Calculated properties

crystal & space group & system & functional & iridium isomer shift referenced to metallic iridium [mm/s] \\
\hline
La4Ir2Ge (lanthanum iridium germanide) & I-42d & 193Ir Mössbauer effect & r2SCAN & 3.01 \\
Y2NiIr intermetallic & P2_1/m & 193Ir Mössbauer effect & r2SCAN & 2.43 \\
Tb5Ir4Ge10 & P4/mbm & 193Ir Mössbauer spectrum & r2SCAN & -0.08 \\
Ac2MgIrO6 & P21/c & 193Ir Mössbauer spectrum & r2SCAN & -0.99 \\
La4IrSn3 intermetallic & Pmm2 & 193Ir Mössbauer effect & r2SCAN & 1.17 \\
Ba2IrAl2 intermetallic & R-3m & 193Ir Mössbauer effect & r2SCAN & 0.69 \\
Pb2IrF8 (lead iridium fluoride) & C2/m & 193Ir Mössbauer effect & r2SCAN & -1.79 \\
6H-perovskite Ba3MgIr2O9 & - & 193Ir Mössbauer effect & r2SCAN & -0.04 \\